DFT results

glassy Si$_{0.41}$B$_{0.24}$Al$_{0.18}$La$_{0.17}$O$_{1.283}$N$_{0.282}$ was studied in r²SCAN (remark: a learned potential made the glass), where its ε$_s$ equals 8.57.
Within r²SCAN, glassy 76.1SnO$_2$·8.7Al$_2$O$_3$·15.2WO$_3$ (remark: a learned potential made the glass) is found to have an ε$_s$ of 14.4.
amorphous Ti38Pb27Nb20Ta15 oxide was studied in r²SCAN (remark: a learned potential made the glass), where its ε$_s$ equals 26.7.
amorphous Si64Ca18Y18 oxynitride with 47% N was studied in r²SCAN (remark: a learned potential made the glass), where its ε$_s$ equals 11.1.
glassy 20.5La$_2$O$_3$·37.3HfO$_2$·30.1ZrO$_2$·12SiO$_2$ was studied in r²SCAN (remark: a learned potential made the glass), where its ε$_s$ equals 20.9.
glassy 42.6In$_2$O$_3$·33.8SiO$_2$·19.1SnO$_2$·4.4Ga$_2$O$_3$ was studied in r²SCAN (remark: a learned potential made the glass), where its ε$_s$ equals 12.8.
Within r²SCAN, glassy 58.8HfO$_2$·17.6Al$_2$O$_3$·23.5BaO (remark: a learned potential made the glass) is found to have an ε$_s$ of 14.7.
Within r²SCAN, glassy Si$_{0.89}$Ca$_{0.11}$O$_{0.598}$N$_{0.861}$ (remark: a learned potential made the glass) is found to have an ε$_s$ of 8.01.